At the r2SCAN+U level, Pb2Mn(BO3)2 (C2/m) shows an electron mass (at 4° from the normal to the bc plane) of 0.37 m_e, an electron mass (at 4° from c) of 0.58 m_e and an electron mass (along b) of 0.71 m_e.